Formula, Space group, Case, Theory, Remark, Result, expt.
zinc-blende BeTe, -, "under biaxial strain of +2.4% in the (110) plane, other dimensions fixed", HSE06, -, calculated smallest direct gap 4.090 eV, unstrained BeTe (F-43m): smallest direct gap 4.1 eV (298 K)
RbVOBr₃Cl, P1, -, rVV10, -, calculated smallest direct gap 0.877 eV, -
ZrTi₂Pt₃Si₃, P3m1, "under biaxial strain of +2% in the (0001) plane, other dimensions fixed", HSE06, -, calculated smallest direct gap 2.151 eV, -
AgAlSe₂, P3m1, "under uniaxial strain of +1.5% in the [1-100] direction, other dimensions fixed", GW (G₀W₀@HSE06), -, calculated smallest direct gap 2.296 eV, "unstrained AgAlSe2 (chalcopyrite, I-42d): band gap 2.55 eV"
InGaAl₂N₄, R3m, -1.2% isotropic strain within the (0001) plane, PBEsol, -, calculated smallest direct gap 0.965 eV, -
CdSn₄S₅, I4, -, HSE06, -, calculated smallest direct gap 0.512 eV, -
In2GaF5, I4mm, +2% uniaxial strain along [110], r2SCAN+rVV10, -, calculated smallest direct gap 2.907 eV, -
Mg₂HfTiN₄, P2/m, +0.5% [001] uniaxial strain, B3PW91, -, calculated smallest direct gap 2.002 eV, -
CsLi₂Sb, R-3m, -, r2SCANh, -, calculated smallest direct gap 1.396 eV, -
AlAsSiSe, P3m1, -, rev-vdW-DF2, -, calculated smallest direct gap 1.307 eV, -
α-GeTe, R3m, +1.5% shear strain between [0001] and [1-100], HISS+SOC, -, calculated smallest direct gap 1.199 eV; energy relative to the unstrained cell 0.611 meV/atom; shear stress 0.447 GPa, -
Na₂ThP₂, P-3m1, -, PBEsol+D4+SOC, -, calculated smallest direct gap 1.499 eV, -
Lu₃YO₆, P3m1, -, HSE06, -, calculated smallest direct gap 5.665 eV, -
BaCdOS, P6₃mc, -, DD-RSH-CAM, -, calculated smallest direct gap 3.676 eV, -
NaLiRaSnSe₄, I-4, -, HSE06, -, calculated smallest direct gap 2.975 eV, -
RuGa2, Fddd, -2% biaxial strain in the (100) plane, PBEsol, -, calculated smallest direct gap 1.157 eV, -
Zr₂TiS₃Se₃, R3, -, PBEsol, -, calculated smallest direct gap 0.663 eV, -
KAuO₂, Cmcm, "under biaxial strain of +1.5% in the (001) plane, other dimensions fixed", DSH, -, calculated smallest direct gap 5.795 eV, -
Cs₂LiInCl₆, Fm-3m, -, r2SCAN, -, calculated smallest direct gap 3.539 eV, -
ZrTiSnS₆, P3m1, -1% [11-20] uniaxial strain, r2SCAN+rVV10, -, calculated smallest direct gap 0.766 eV, -
Zn₆TiO₈, Fm-3m, -, HSE06, -, calculated smallest direct gap 3.299 eV, -
B2AsN, P-4m2, at 4 GPa, HSE06, -, calculated smallest direct gap 0.895 eV, -
As₂S₅, Fdd2, -, r2SCAN0, -, calculated smallest direct gap 4.126 eV, -
MgCdSn₂Sb₄, I-4, -, HLE16, doubtful: the gap is so narrow that the bands may be crossed or inverted, calculated smallest direct gap 0.087 eV, -